At the RPBE//r2SCAN+rVV10 level, the etch reaction MgO(s) + 2 HCl(g) + 2 PEt3(g) → MgCl2(PEt3)2(g) + H2O(g) of MgO (bulk) [Fm-3m] (remark: only r2SCAN+rVV10 has a lab check's verdict) shows an overall reaction energy, normalized per atom removed of -0.88 eV. According to rev-vdW-DF2//r2SCAN+rVV10, the reaction Al* + 3 F* + en(g) → AlF3(en)(g) (en = ethylenediamine) at the added Al atom (originally bonded to 5 F) on α-AlF3(01-12) with a single AlF3 ad-unit (1.92 nm² cell) (remark: not checked against measurements) has an overall reaction energy, normalized per atom removed of 0.90 eV. According to RPBE//r2SCAN+rVV10, the etch reaction 1/2 Ga2O3(s) + 3 HCl(g) + NMe3(g) → GaCl3(NMe3)(g) + 1.5 H2O(g) of Ga2O3 (bulk) [C2/m] (remark: only r2SCAN+rVV10 has a lab check's verdict) has an overall reaction energy, normalized per atom removed of -2.06 eV. According to r2SCAN+rVV10, the reaction Zr* + 4 F* + 2 Htfac(g) → ZrF2(tfac)2(g) + 2 HF(g) (tfac = trifluoroacetylacetonate) at the added Zr atom (originally bonded to 6 F) on β-ZrF4(100) with one added ZrF4 unit (1.54 nm² cell) (remark: this method missed its lab check on which materials etch) has an overall reaction energy, normalized per atom removed of 1.62 eV. According to r2SCAN+rVV10, the reaction Al* + 3 F* + 3 CH3SH(g) → Al vacancy + Al(SCH3)3(g) + 3 HF(g) at a top Al atom (originally bonded to 3 F and 3 O) on fluorinated α-Al2O3(0001) with 10.2×10¹⁴ F/cm² (in a rebuilt form of the surface, 1.37 nm² cell) (remark: this method missed its lab check on which materials etch; the surface has many rebuilt forms, and lower ones may exist) has an overall reaction energy, normalized per atom removed of 7.07 eV. According to HSE06-D3(BJ)//r2SCAN+rVV10, the reaction Sn* + 4 F* + 4 CH3SH(g) → Sn vacancy + Sn(SCH3)4(g) + 4 HF(g) at a top Sn atom (originally bonded to 6 F) on SnF4(001) facet (1.65 nm² cell) (remark: r2SCAN+rVV10 missed its lab check on which materials etch) has an overall reaction energy, normalized per atom removed of 2.95 eV. According to r2SCAN+rVV10, the reaction Zr* + 4 F* + 2 CH3COOH(g) → Zr vacancy + ZrF2(CH3COO)2(g) + 2 HF(g) at a top Zr atom (originally bonded to 6 F) on β-phase ZrF4(100) (1.54 nm² cell) (remark: this method missed its lab check on which materials etch) has an overall reaction energy, normalized per atom removed of 3.62 eV. At the r2SCAN+rVV10 level, the etch reaction FeCl2(s) + pyridine(g) → FeCl2(py)(g) (py = pyridine) of bulk FeCl2 [C2/m] shows an overall reaction energy, normalized per atom removed of 0.67 eV. At the RPBE//r2SCAN+rVV10 level, the etch reaction CuCl(s) + H2(g) → CuH(g) + HCl(g) of CuCl (bulk) [F-43m] (remark: only r2SCAN+rVV10 has a lab check's verdict) shows an overall reaction energy, normalized per atom removed of 2.21 eV. According to HSE06-D3(BJ)//r2SCAN+rVV10, the reaction Pd* + 2 Cl* + HI(g) → Pd vacancy + PdClI(g) + HCl(g) at a top Pd atom (originally bonded to 4 Cl) on α-phase PdCl2(110) (1.55 nm² cell) (remark: r2SCAN+rVV10 missed its lab check on which materials etch; another spin state is close in energy) has an overall reaction energy, normalized per atom removed of 5.05 eV. At the HSE06-D3(BJ)//r2SCAN+rVV10 level, the reaction Co* + 2 Cl* + 2 Hdmae(g) → Co vacancy + Co(dmae)2(g) + 2 HCl(g) (dmae = 2-dimethylaminoethoxide) at a top Co atom (originally bonded to 5 Cl) on CoCl2(10-14) (1.49 nm² cell) (remark: r2SCAN+rVV10 missed its lab check on which materials etch) shows an overall reaction energy, normalized per atom removed of 3.32 eV.